Simulation summary

Ga2O3 with an amorphous structure, Ga atom (bonded to 5 O at 1.89 to 2.02 Å) (the lower in coupling of 2 such), pristine structure from quench run 5
functional: r2SCAN
remark: such values missed their lab check; a learned potential made the glass
gallium-71 quadrupolar coupling C_Q: -8.1 MHz
η (EFG): 0.14

amorphous Ga-Zn oxide (Ga:Zn = 5:1), Ga atom (bonded to 5 O; 3.26 Å from the defect) at an O vacancy with one H 2.4 Å away (charge -1; as H on metal; the missing O was bonded to 2 Ga and 1 Zn; the metals nearest to the vacant site are Ga at 1.5 Å, Zn at 1.7 Å, Ga at 2.1 Å, Ga at 2.6 Å and Ga at 2.9 Å)
functional: LAK on r2SCAN geometries
remark: such values missed their lab check; a learned potential made the glass; metals trap two of the electrons
gallium-71 quadrupolar coupling C_Q: 19.4 MHz

amorphous In-Ga oxide (In:Ga = 1:5), Ga atom (bonded to 5 O; 2.87 Å from the defect) at interstitial H (charge -1; as a hydroxyl; nearest metals Ga at 2.4 Å, In at 2.6 Å, Ga at 2.7 Å, Ga at 2.9 Å and Ga at 2.9 Å)
functional: LAK on r2SCAN geometries
remark: such values missed their lab check; a learned potential made the glass; metals trap two of the electrons, and in HSE06 such forms are almost never as stable as charge +1
gallium-71 quadrupolar coupling C_Q: 13.6 MHz

amorphous Ga-Zn-O with Ga:Zn = 2:1, Ga atom (bonded to 5 O at 1.84 to 2.04 Å), pristine structure from quench run 8
functional: HSE06 on r2SCAN geometries
remark: such values missed their lab check; a learned potential made the glass; the sign means little, as η is near 1
gallium-71 quadrupolar coupling C_Q: -11.8 MHz

amorphous Ga-Zn-O with Ga:Zn = 1:1, Ga atom (bonded to 4 O; 2.98 Å from the defect) at an O vacancy (charge 0; the missing O was bonded to 2 Ga and 1 Zn; nearest metals Zn at 1.4 Å, Ga at 1.7 Å, Ga at 3.0 Å, Ga at 3.1 Å and Ga at 3.4 Å)
functional: r2SCAN
remark: such values missed their lab check; a learned potential made the glass; the sign means little, as η is near 1
gallium-71 quadrupolar coupling C_Q: 14.0 MHz
η (EFG): 0.98

amorphous In-Ga-O with In:Ga = 1:2, Ga atom (bonded to 4 O; 3.36 Å from the defect) at interstitial H (charge -1; as H on metal; nearest metals Ga at 1.7 Å, In at 1.9 Å, In at 2.4 Å, Ga at 2.9 Å and Ga at 3.4 Å)
functional: r2SCAN
remark: such values missed their lab check; a learned potential made the glass; usually not the lowest form at this charge
gallium-71 quadrupolar coupling C_Q: 22.3 MHz
η (EFG): 0.29

amorphous indium gallium zinc oxide with an atomic ratio of In:Ga:Zn = 1:4:1, Ga atom (neighbours O at 1.83, 1.85 and 1.86 Å; H at 1.57 Å; nearest metal Zn at 3.01 Å; 1.57 Å from the defect) at an O vacancy with one H 3.1 Å away (charge -1; as H on metal; the missing O was bonded to 3 Ga; the metals nearest to the vacant site are Ga at 1.6 Å, Ga at 2.3 Å, Ga at 2.6 Å, Ga at 3.0 Å and Zn at 3.2 Å)
functional: HSE06 on r2SCAN geometries
remark: such values missed their lab check; a learned potential made the glass; it may ionize in a larger cell; metals trap two of the electrons, and in HSE06 such forms are almost never as stable as charge +1; includes a lasting rearrangement of the glass
gallium-71 quadrupolar coupling C_Q: 14.3 MHz
η (EFG): 0.25